CdHg2Se3 (space group #8) / PBEsol+D3 / ΔEf -0.31 eV per atom